Calculated properties

compound & space group & functional & shear modulus [GPa] & Young's modulus [GPa] \\
\hline
Sc2La2BaO7 & P42/mnm & DFT-r2SCAN & 72 & 185 \\
FeCs3Br5 & I4/mcm & DFT-r2SCAN & 7 & 17 \\
tin ditelluride & I-42d & DFT-r2SCAN & 7 & 18 \\
InNaK2Sb2 & Cmce & DFT-r2SCAN & 13 & 32 \\
InCa4Ge4 & C2/c & DFT-r2SCAN & 37 & 90 \\
LiLa3Se4 & Cmmm & r2SCAN+rVV10 & 31 & 78 \\
Bi2PdLi & P-3m1 & DFT-r2SCAN & 15 & 41 \\
NaLiAs2S4 & P1 & r2SCAN+rVV10 & 15 & 37 \\
ordered In0.25Ga0.75N & Cm & DFT-r2SCAN & 92 & 235 \\
Nd2Ca3Ge4 & P21/c & DFT-r2SCAN & 40 & 97 \\
HgNd4S2 & Cmcm & DFT-r2SCAN & 29 & 77 \\
Cd2Cu9Ca & P4/mbm & DFT-r2SCAN & 41 & 109 \\
In2CuAsS2 & I-4m2 & r2SCAN+rVV10 & 26 & 69 \\
Ru2CaO6 & P-31m & DFT-r2SCAN & 49 & 129 \\
InSb4Se7 & P-3m1 & r2SCAN+rVV10 & 15 & 40 \\
CuRbBr2 & C2/c & r2SCAN+rVV10 & 6 & 15 \\
ordered Rb0.25Na0.75Hg & Pmma & DFT-r2SCAN & 7 & 17 \\
Mg2Dy5 & I4/mmm & DFT-PBEsol & 26 & 64 \\
Sr3Na2P4 & P21/c & r2SCAN+rVV10 & 28 & 69 \\
Al5As3S3 & Cm & DFT-r2SCAN & 34 & 84 \\
Sm3BO3S3 & P-1 & DFT-r2SCAN & 48 & 123 \\
CuTbO2 & R-3m & DFT-r2SCAN & 35 & 97 \\
double perovskite caesium sodium bismuth chloride & - & DFT-r2SCAN & 11 & 29 \\
Zr4CuGe & P4/mcc & DFT-r2SCAN & 29 & 80 \\